Simulation summary

[B3LYP-D4/C-PCM] Ge–Si bond cleavage in Ge(SiH3)(OH)2-SiH3 (a cluster model of SiGe) by F⁻ in aqueous solution, 3 added explicit waters, c(etchant) = 1 mol/L, along the associative path (remark: this method missed its lab check; ωB97M-V's barriers for Ge and SiGe are far above those from measured etch rates): Gibbs energy rise at 25 °C (between the two points that set ωB97M-V's barrier) = 132.8 kJ/mol
[HSE06 (partly with r2SCAN force constants) + T-matrix and Boltzmann transport] C (Fd-3m), interstitial Co, charge -1, no free-carrier scattering, 1e20 defects/cm³ (remark: the same calculation in r2SCAN missed its lab check on dopants that give free carriers; from a small supercell, whose images affect the defect strongly): lattice thermal conductivity at 300 K (with only the defect's force-constant change, as if it had no mass) = 577 W/(m K)
[r2SCAN+rVV10//rev-vdW-DF2] RhCl(CO)(ads) → RhCl(ads) + CO(ads) on I-covered Rh(111), initial I coverage 4.0 atoms nm⁻², periodic surface cell of 1.01 square nanometres (remark: this method puts whole depositions too far uphill; the slab's lower magnetic state isn't used): reaction energy (each species adsorbed separately) = 0.19 eV
[rev-vdW-DF2] CO(ads) on Si-terminated MoSi2(112), tetragonal phase (remark: this method missed its lab check): adsorption energy (negative if bound) = -0.76 eV, formation energy (against CH4(g), H2O(g) and H2(g)) = 1.99 eV